Computed values

Cu$_{4}$AgPt$_{2}$ (11$\bar{2}$0) surface (R3m), d$_{slab}$ = 5.4 Å; EAM (force field); surface energy: 1.98 J/m^2
FeIr2Pt (I-4m2), (100) surface, 7.6 Å film; MS-PBEl (remark: doubtful: it includes the strain energy of another functional's geometry); surface energy: 2.71 J/m^2
ordered Zr$_{0.5}$Ti$_{1.5}$CS (11$\bar{2}$0) surface (P3m1), d$_{slab}$ = 6.5 Å; GGA-PBEsol; surface energy: 2.46 J/m^2
Ta3Mo2Fe (P4/mmm), (110) surface, 8.9 Å film; r2SCAN meta-GGA (remark: doubtful); surface energy: 2.76 J/m^2
HfPt8 (I4/mmm), (100) surface, 12.6 Å film; GGA-PBEsol; surface energy: 2.47 J/m^2
MnCuSrSe$_{3}$ (010) surface (P2$_{1}$/m), d$_{slab}$ = 7.8 Å; GGA-PBEsol; surface energy: 0.49 J/m^2
PdPt (11$\bar{2}$0) surface (P$\bar{6}$m2), d$_{slab}$ = 6.8 Å; DFT-LDA (remark: doubtful: it includes the strain energy of another functional's geometry); surface energy: 2.44 J/m^2
Al$_{2}$Pt$_{4}$LaMg (11$\bar{2}$0) surface (R$\bar{3}$m), d$_{slab}$ = 6.4 Å; r2SCAN+rVV10; surface energy: 1.59 J/m^2
Ga$_{3}$AuSc$_{4}$ (110) surface (P4/mmm), d$_{slab}$ = 11.8 Å; r2SCAN+D3(BJ)-ATM (remark: doubtful: it includes the strain energy of another functional's geometry); surface energy: 1.40 J/m^2
Cu$_{2}$NiPd (10$\bar{1}$0) surface (R$\bar{3}$m), d$_{slab}$ = 4.5 Å; WC (remark: doubtful: it includes the strain energy of another functional's geometry); surface energy: 2.27 J/m^2
Bi$_{4}$SnSc$_{5}$ (100) surface (I4/m), d$_{slab}$ = 9.4 Å; GGA-PBEsol; surface energy: 0.87 J/m^2
ordered In$_{0.4}$Ga$_{0.6}$P$_{0.8}$As$_{0.2}$ (010) surface (Cm), d$_{slab}$ = 8.0 Å; HSE06 hybrid DFT; surface energy: 0.68 J/m^2